Crystal  Space group  Case  Method  Remark  Result
Ti5C4N  R-3m  Cl substituting for C (site 2 of 2), 1 in 16  HSE06  -  density of states within about 0.4 eV of the Fermi level 0.202 states/eV per atom
3R beta-CuCNS  R3m, no. 160  substitutional antimony on the sulfur site (SbS), on 1 of 8 sublattice sites  r²SCAN  -  substitution energy 1.88 eV
Bi₁₀Te₃  R3̄m, no. 166  neutral bismuth vacancy (VBi) (site 2 of 5), bismuth-rich, 52 atoms/cell  PET-OMat-S (machine-learned potential)  doubtful: it includes the strain energy of another functional's geometry  formation energy 1.21 eV
Ga₂PdRhLa  I4̄m2, no. 119  substitutional lithium on the palladium site (LiPd), on 1 of 5 sublattice sites  PET-MAD-S 1.6 (machine-learned potential)  -  substitution energy 0.91 eV
PtSbAs  P2₁3, no. 198  (001) slab, 15.6 Å slab  r²SCAN  -  mean distance to the nearest neighbour 2.532 Å; distance between the film's outermost nuclei 13.98 Å; shortest distance between two atoms 2.436 Å
Ge₂MgSb₇Te₁₄  Pm, no. 6  closely spaced dopants  rVV10  doubtful  interaction energy of the pair (negative for attraction) 0.154 eV
Al₂AgCo  P3̄m1, no. 164  -  PET-OMat-S (machine-learned potential)  -  formation energy -0.19 eV per atom
Hg2GeSiP4  I-4  -  MACE-MPA-0+D3(BJ) (machine-learned potential)  -  shear modulus (Hill average) 27.84 GPa; Young's modulus (Hill average) 75.43 GPa; elastic constant C11 116.6 GPa; elastic constant C12 78.33 GPa; elastic constant C13 73.37 GPa; elastic constant C33 99.32 GPa